First-principles data

r2SCAN on HSE06 geometries run on monoclinic HfO2 (P21/c), Ca on Hf's site next to interstitial Li, charge 0, spin 1/2, about C1 symmetry, nucleus: Hf with 7 O at 2.05 to 2.24 Å, 2.12 Å from the atom with the most spin (remark: this charge is never the stable one) finished: Voronoi atomic spin population ρ = -0.006 electrons
HSE06 run on Si, zinc-nickel pair (Zn_Si–Niᵢ), charge -1, spin 1/2, about Cs symmetry, nucleus: Si with 4 Si at 2.33 to 2.45 Å and 1 Ni at 2.34 Å, 2.34 Å from the atom with the most spin, mean of 2 alike finished: Voronoi atomic spin population ρ = -0.008 electrons, s-orbital spin population in the atom's PAW sphere = -0.003 electrons, N_p↑ − N_p↓ in the atom's PAW sphere = -0.009 electrons, d-orbital spin population in the atom's PAW sphere = 0.004 electrons
r2SCAN on HSE06 geometries run on 4H-SiC, sulfur-oxygen pair (S_C–Oᵢ), 4H polytype, charge +1, spin 1/2, on the quasi-cubic site of C, about C1 symmetry, nucleus: C with 4 Si at 1.86 to 1.90 Å, 2.73 Å from the atom with the most spin (remark: this charge is never the stable one) finished: Voronoi atomic spin population ρ = 0.057 electrons